Calculated properties

α-silver aluminate, Ga atom occupying an Al lattice site (GaAl), 1-in-7 replacement
functional: vdW-DF2
remark: doubtful: it includes the strain energy of another functional's geometry
substitution energy E_sub: 3.8 eV

Co-Ni-Cu compound Co2NiCu2 (space group #107)
functional: GGA-PBEsol
polycrystalline transverse sound velocity: 3.041 km/s
Debye characteristic temperature from elastic data: 458.5 K